Q: What does DD-PBE0 on HSE06 geometries give for a complex of Sc replacing Ga and the N self-interstitial in hexagonal gallium(III) nitride (charge +2, spin 1/2, about Cs symmetry, nucleus: N with 3 Ga at 1.92 to 1.96 Å and 1 Sc at 2.03 Å, 2.8 Å from the atom with the most spin, mean of 2 alike)?
A: The ¹⁴N isotropic hyperfine coupling constant is 2.51 MHz, the axial part b of the ¹⁴N hyperfine interaction (A∥ = a$_{iso}$ + 2b) is 1.07 MHz, the e²Qq/h (¹⁴N) is -2.12 MHz and the integrated spin magnetization in the atom's Voronoi volume is 0.018 electrons.